formula; symmetry; theory; remark; E_f [eV atom⁻¹]
Ga1 Hf1 Ti2; Pmmm, orthorhombic; r²SCAN; -; -0.23
Cs1 I1 K2 O1; P4/mmm, tetragonal; TM; -; -1.33
S2 Se2 Sn1 W1; Cm, monoclinic; SCAN+rVV10; doubtful: it includes the strain energy of another functional's geometry; -0.25
C5 Si4 V1; P3m1, trigonal; vdW-DF-cx; -; -0.14
Ag1 S1 Sb1 Se2; Cmc2₁, orthorhombic; MACE-MPA-0 (machine-learned potential); -; -0.04
O6 Pb1 Ti1 Zn2; R3, rhombohedral; GGA-PBEsol; -; -1.75
Ag2 Cd1 Ge1 S3 Se1; Cm, monoclinic; r²SCAN; -; -0.43
C2GeSi; P3m1; OFR2; doubtful: it includes the strain energy of another functional's geometry; 0.64
As1 Te1 Y2; R-3m, rhombohedral; SCAN; -; -1.71
Nb₂CSb MAX phase; P6₃/mmc, hexagonal; GGA-PBEsol; -; -0.50
Pd3Ni3CuAu2In3; P-1; mBEEF; doubtful: it includes the strain energy of another functional's geometry; -0.26
Cd4 Mg1 O5; I-4, tetragonal; LDA; doubtful: it includes the strain energy of another functional's geometry; -1.50
B2 In1 N4 Sc1; I-42m, tetragonal; BEEF-vdW; -; -0.33
Ba2 Sr2 Zn1; P4/mmm, tetragonal; HSE; doubtful: it includes the strain energy of another functional's geometry; -0.01
Be1 Na1 Sb1; P6₃/mmc, hexagonal; GGA-PBEsol; -; -0.17
S3 Se1 Ti1 Zr1; Cm, monoclinic; optB86b-vdW; doubtful: it includes the strain energy of another functional's geometry; -1.50
Br2 Cl2 Cs1 Ge1 Rb1; I4mm, tetragonal; PET-MAD-S 1.6 (machine-learned potential); -; -1.61
Co1 Ni1 S2; P-4m2, tetragonal; HSE; doubtful: it includes the strain energy of another functional's geometry; -0.38
ScInZnSe3; Cmcm; OFR2; -; -1.06
Au2 Ga1 Sr1; R-3m, rhombohedral; mBEEF; -; -0.72
SrB2ZrS3O3; P1; HSE; -; -2.09
Al1 Au1 Ti1; F-43m, cubic; GGA-PBEsol; -; -0.46
CrWCl4F2; P-1; GGA-PBEsol; -; -1.29
Mo1 Pd3 Ti4; P4/mmm, tetragonal; r2SCAN+SOC; -; -0.45